DFT results

Crystal & System & Method & Remark & Shear soliton width (Frenkel-Kontorova model) [nm] \\
\hline
an antiparallel bilayer of SnSe2 sliding from AbC AcB to AbC BaC stacking & at -2% biaxial strain, sites lettered from the bottom, anions in capitals & rev-vdW-DF2 & the same calculation in r2SCAN+rVV10 missed its lab check; sensitive to the choice of valence shells & 3.32 \\